[r2SCAN-D4//ωB97X-D3(BJ)] PbBr2⁻ + Br dissociation channel of electron attachment to an isolated PbBr3 molecule (remark: not checked against measurements): thermochemical onset at 0 K = -0.82 eV
[CCSD(T)//ωB97X-D3(BJ)] the gas-phase ion-pair formation e⁻ + GeH2Et2 → GeHEt2⁺ + H⁻ + e⁻ (remark: not checked against measurements): thermochemical onset at 0 K = 9.52 eV
[r2SCAN-D4//ωB97X-D3(BJ)] gas-phase dissociative electron attachment e⁻ + nPrSH → C2H5⁻ + CH2SH, parent molecule: 1-propanethiol (remark: not checked against measurements): thermochemical onset at 0 K = 3.52 eV
[PBE0-D3(BJ)//ωB97X-D3(BJ)] gas-phase dissociative electron attachment e⁻ + SnF(dmamp) → Sn(dmamp)⁻ (rearranged) + F, dmamp: 1-dimethylamino-2-methyl-2-propoxo (remark: not checked against measurements): thermochemical onset at 0 K = 4.85 eV
[PBE0-D3(BJ)//ωB97X-D3(BJ)] gas-phase dissociative electron attachment e⁻ + SiMe2(SH) → SiMe2⁻ + SH (remark: not checked against measurements): thermochemical onset at 0 K = 2.51 eV
[PBE0-D3(BJ)//ωB97X-D3(BJ)] ion-pair dissociation of gaseous Zn(NCO) into Zn⁺ and NCO⁻ by electron impact (remark: not checked against measurements): thermochemical onset at 0 K = 7.88 eV
[CCSD(T)//ωB97X-D3(BJ)] the gas-phase dissociative ionization e⁻ + SnMe4 → SnMe3⁺ + CH3 + 2 e⁻ (remark: not checked against measurements): thermochemical onset at 0 K = 9.38 eV
[CCSD(T)//ωB97X-D3(BJ)] gas-phase dissociative electron attachment e⁻ + SH(OEt) → S(OEt)⁻ + H (remark: not checked against measurements): thermochemical onset at 0 K = 1.58 eV
[PBE0-D3(BJ)//ωB97X-D3(BJ)] gas-phase dissociative ionization e⁻ + Ti(C5Me5)(OMe)2 → Ti(C5Me5)(OMe)⁺ + OCH3 + 2 e⁻ (remark: not checked against measurements): thermochemical onset at 0 K = 9.76 eV
[PBE0-D3(BJ)//ωB97X-D3(BJ)] gas-phase dissociative ionization e⁻ + Hthd → thd⁺ (rearranged) + H + 2 e⁻, parent molecule: 2,2,6,6-tetramethyl-3,5-heptanedione (enol), thd: the neutral radical of the 2,2,6,6-tetramethyl-3,5-heptanedionato ligand: thermochemical onset at 0 K = 10.21 eV
[B2GP-PLYP-D3(BJ)//ωB97X-D3(BJ)] Pt(CO)3⁻ + C2H4⁺ ion-pair channel of gas-phase Pt(C2H4)(CO)3 under electron impact (remark: not checked against measurements): thermochemical onset at 0 K = 9.40 eV
[B2GP-PLYP-D3(BJ)//ωB97X-D3(BJ)] dissociative electron ionisation of isolated Ir(PH3) (products: Ir, PH3⁺, 2 e⁻) (remark: not checked against measurements; includes a large, rough spin-orbit shift): thermochemical onset at 0 K = 12.01 eV